La4PdAg3 [P4/mmm], (110) surface, 5.3 Å film
functional: HSE06
calculated band-gap energy: 0.0 eV

Ta2V2CN3 [P3m1, trigonal], (11-20) slab, 4.7 Å thick
functional: HSE12
calculated band-gap energy: 0.0 eV

Sc2FePt [P4/mmm, tetragonal], (110) slab, 11.2 Å thick
functional: HSE06
calculated band-gap energy: 0.0 eV

Rb2NaMnH6 [P-3m1, trigonal], (11-20) slab, 11.9 Å thick
functional: HSE06
calculated band-gap energy: 1.7 eV